Computed values

[B3LYP] InGa3Sb4 (P-43m), -2.25% biaxial strain in the (111) plane (remark: doubtful: it includes the strain energy of another functional's geometry): energy relative to the unstrained structure = 18.79 meV per atom
[r2SCAN] TaTi3Si4 (Pmmm): E_f = -0.45 eV atom⁻¹
[PBE] La2PdSi6 (Amm2): theoretical band gap = 0.00 eV
[PBE+D3(BJ)] W4S7Se (P3m1), +0.5% biaxial strain in the (0001) plane: mh* (harmonic average over directions) = 0.775 m0, energy relative to the unstrained structure = 0.752 meV per atom, average in-plane stress (σxx + σyy)/2 (tensile > 0) = 1.464 GPa
[r2SCAN] Ba2SrZr3O9 (P4/mmm): V/N = 14.7 Å³ per atom
[PBEsol] Si5C4Ge (R3m), at 2.5 GPa (remark: doubtful: the cell's symmetry or starting geometry may have kept it from a lower structure): V/N = 12.1 Å³ per atom
[SCAN] PbTi2SnO6 (P4/mmm): mh* (harmonic average over directions) = 0.415 m0
[r2SCAN] Fe5Co3Ni2 (Cmmm), +2% biaxial strain in the (001) plane: DOS within ~0.2 eV of EF = 0.767 states/eV per atom, spin polarisation in the vicinity of the Fermi level = -69.02 %, maximum local spin moment = 2.892 μB
[PBE] MoCo (P-6m2): DOS within ~0.2 eV of EF = 1.071 states/eV per atom, mean Fermi velocity ⟨vF⟩ = 3.723 10⁵ m/s, spin polarisation in the vicinity of the Fermi level = -17.15 %, maximum local spin moment = 0.757 μB
[r²SCAN+D3(BJ)] Sc4SeS5, 2D form: E_f = -2.00 eV atom⁻¹
[PET-MAD-S 1.6 (machine-learned potential)] TaNbC2 (P-6), -2.4% biaxial strain in the (0001) plane: energy relative to the unstrained structure = 25.94 meV per atom, average in-plane stress (σxx + σyy)/2 (tensile > 0) = -14.57 GPa
[PET-OMAD-S (machine-learned potential)] AuCd3 (Pm-3m): E_f = -0.12 eV atom⁻¹
[revPBE] trigonal Te (P3221), -0.8% uniaxial strain along [1-100] (remark: doubtful: the differences between the cells may be largely numerical noise or rounding): frequency of the lowest Γ-point optical mode (negative values denote imaginary frequencies) = 80.98 cm⁻¹
[LDA] Ag3CuIn4 (Pmm2), +0.75% biaxial strain in the (001) plane: DOS within ~0.2 eV of EF = 0.353 states/eV per atom
[PET-MAD-S 1.6 (machine-learned potential)] Sr2TiNbO6 (Fm-3m), +0.5% uniaxial strain along [110]: energy relative to the unstrained structure = 0.252 meV per atom, σ (uniaxial, tension positive) = 1.248 GPa
[LDA] CoV2S2Se2 (Cm), +0.5% biaxial strain in the (001) plane: distance from vanadium to the furthest atom in its first coordination sphere = 2.800 Å, strain along the (001) plane normal = -0.294 %